Q: What does DFT-HSE06 give for La2YScO6 [Cm] (remark: doubtful: it includes the strain energy of another functional's geometry)?
A: The energy relative to the composition-weighted average of LaYO3 and LaScO3 in their C2/m forms is 46.47 meV/atom.